Rh4PdAl5 (space group P4/mmm), (110) surface, 8.3 Å film by SG4 -> D(E) averaged from about 0.2 eV below to about 0.2 eV above E$_{F}$ 0.486 states/eV per atom
tin arsenide (space group R3m), 2D sheet, 3L by rVV10 -> D(E) averaged from about 0.2 eV below to about 0.2 eV above E$_{F}$ 0.073 states/eV per atom
IrNi5Zn4 (space group P4/mmm), (110) surface, 7.4 Å film by TM -> D(E) averaged from about 0.2 eV below to about 0.2 eV above E$_{F}$ 0.725 states/eV per atom
Au1 Bi1 In1 (space group P6$_{3}$mc), (10$\bar{1}$0) facet, thickness t = 7.8 Å by MGGAC -> D(E) averaged from about 0.2 eV below to about 0.2 eV above E$_{F}$ 0.406 states/eV per atom
C1 O5 Ti4 (space group C2/m) by OFR2 -> D(E) averaged from about 0.2 eV below to about 0.2 eV above E$_{F}$ 0.398 states/eV per atom
Bi1 Se6 Sn5 (space group C2/m), (010) facet, thickness t = 18.6 Å by r2SCAN+SOC -> D(E) averaged from about 0.2 eV below to about 0.2 eV above E$_{F}$ 0.229 states/eV per atom
Bi2 Hg1 Sn1 (space group R$\bar{3}$m) by r2SCAN+rVV10 -> D(E) averaged from about 0.2 eV below to about 0.2 eV above E$_{F}$ 0.542 states/eV per atom, average v$_{F}$ 10.46 10⁵ m/s
Au3 Bi1 In3 Sb2 (space group P3m1) by HSE06 (remark: doubtful) -> D(E) averaged from about 0.2 eV below to about 0.2 eV above E$_{F}$ 0.337 states/eV per atom
D019 Co3Pt (space group P63/mmc), (0001) surface, 8.2 Å film by HSEsol (remark: doubtful) -> D(E) averaged from about 0.2 eV below to about 0.2 eV above E$_{F}$ 0.230 states/eV per atom, spin polarization near E$_{F}$ -24.51 %
Al3 Ni2 Ta1 (space group P4/mmm), (110) facet, thickness t = 4.0 Å by PBEsol (remark: doubtful) -> D(E) averaged from about 0.2 eV below to about 0.2 eV above E$_{F}$ 0.569 states/eV per atom
TiV2Cr (space group P4/mmm) by mBEEF -> D(E) averaged from about 0.2 eV below to about 0.2 eV above E$_{F}$ 1.475 states/eV per atom, average v$_{F}$ 2.929 10⁵ m/s
Al3 Cu4 W1 (space group P4/mmm), (110) facet, thickness t = 5.8 Å by HSEsol -> D(E) averaged from about 0.2 eV below to about 0.2 eV above E$_{F}$ 0.264 states/eV per atom
Co3PtNi3 (space group P63/m), (10-10) surface, 11.5 Å film by HSE06 -> D(E) averaged from about 0.2 eV below to about 0.2 eV above E$_{F}$ 0.236 states/eV per atom, spin polarization near E$_{F}$ -34.83 %, max. atomic spin moment m$_{s}$ 2.239 μB
Sc5CoGa4 (space group P4/mmm), (110) surface, 4.5 Å film by PBEsol -> D(E) averaged from about 0.2 eV below to about 0.2 eV above E$_{F}$ 0.938 states/eV per atom, max. atomic spin moment m$_{s}$ 0.000 μB
Co2 Cu1 Ti3 (space group P4/mmm), (110) facet, thickness t = 4.2 Å by r²SCAN -> D(E) averaged from about 0.2 eV below to about 0.2 eV above E$_{F}$ 0.755 states/eV per atom, spin polarization near E$_{F}$ -12.65 %, max. atomic spin moment m$_{s}$ 0.876 μB
C4 Ta1 Zr4 (space group I4/m), (100) facet, thickness t = 14.5 Å by vdW-DF3-opt2 -> D(E) averaged from about 0.2 eV below to about 0.2 eV above E$_{F}$ 0.490 states/eV per atom